Calculated properties

Crystal & Space group & Functional & Result \\
\hline
rhombohedral Ni3La2Ge & No. 166 & DFT (r2SCAN) & density of states within about 0.2 eV of the Fermi level 0.804 states/eV per atom \\
triclinic Ag2AcBSeS3 & No. 1 & DFT (PBEsol) & mean electron effective mass 0.54 m_e \\